[r2SCAN+rVV10] TcBr3 [R-3, No. 148]: enthalpy of formation = -0.50 eV/atom
[r2SCAN+rVV10] CsK2H3 [Immm, No. 71]: enthalpy of formation = -0.27 eV/atom
[r2SCAN0] elpasolite Cs2KTbCl6: enthalpy of formation = -2.52 eV/atom
[r2SCAN0] CsBe2F5 [P4_132, No. 213]: enthalpy of formation = -3.53 eV/atom